Calculated properties

## bixbyite yttrium(III) oxide, Hf atom occupying an Y lattice site neighboring a H interstitial defect (Hf(Y)–H(i)), charge +1, spin 1/2, on the Y site with 6 O at a mean 2.28 Å, about C1 symmetry, nucleus: Y with 6 O at 2.26 to 2.33 Å and 1 H at 2.41 Å, 2.41 Å from the atom with the most spin
PBEsol on HSE06 geometries results
remark: this charge is never the stable one; the isotropic part lacks core polarization
isotropic ⁸⁹Y hyperfine coupling a: 6.12 MHz
axial ⁸⁹Y hyperfine coupling b (A∥ = a + 2b): -0.15 MHz

## monoclinic hafnium dioxide, Sn atom occupying a Hf lattice site neighboring an Y atom occupying a Hf lattice site (Sn(Hf)–Y(Hf)), charge +1, spin 1, about C1 symmetry, nucleus: Y with 7 O at 2.20 to 2.38 Å, part of the defect, 2.25 Å from the atom with the most spin
DD-PBE0 on HSE06 geometries results
remark: the isotropic part lacks core polarization
isotropic ⁸⁹Y hyperfine coupling a: -3.05 MHz
axial ⁸⁹Y hyperfine coupling b (A∥ = a + 2b): -1.36 MHz